DFT-PBE predicts that trigonal Ga<sub>2</sub>LaH (space group P3m1, No. 156) (element: H) has an E<sub>hull</sub> after complete H extraction of -67 meV per atom.